First-principles data

formula & symmetry & theory & remark & result \\
\hline
tetragonal yttrium tin antimonide (YSnSb2) & P4/mmm, #123 & AM05 & - & mean atomic volume 29.4 Å^3/atom \\
cubic lithium mercury selenide (Li2HgSe) & Fm-3m, #225 & mBEEF & - & mean atomic volume 18.6 Å^3/atom \\
rhombohedral ScGaCO & R-3m, #166 & DFT-LDA & - & formation enthalpy -1.58 eV per atom \\
trigonal MgGeSe2 & P-3m1, #164 & DFT (r2SCAN) & without LO-TO splitting & top zone-centre optical mode 272 cm-1 \\